First-principles data

Compound; Symmetry; Method; Result
C4H4FN3O; P21/c; r2SCAN+rVV10; "electron effective mass in a direction tilted 2 degrees from the a axis 2.1 m_e; me* along b 4.1 m_e; electron effective mass me* at 2° from the (001) normal 13 m_e"
N3SO2F; Cc, No. 9; r2SCAN+rVV10; "electron effective mass in a direction tilted 5 degrees from the a axis 5.7 m_e; me* along b 12 m_e; electron effective mass me* at 5° from the (001) normal 25 m_e"
hilgardite-type Ca2B5O9Br; -; r2SCAN meta-GGA; "effective mass of electrons along the crystallographic a axis 0.63 m_e; me* along b 0.64 m_e; electron effective mass me* along the c direction 0.70 m_e"
Na2SrU2O7; I4/mmm, No. 139; r2SCAN+U; conduction-band effective mass parallel to the ab plane 3.7 m_e